cubic Cu₃In intermetallic (space group No. 221) | HSE06 hybrid DFT | density of states within about 0.2 eV of the Fermi level 0.223 states/eV per atom | mean Fermi velocity 14.62 10⁵ m/s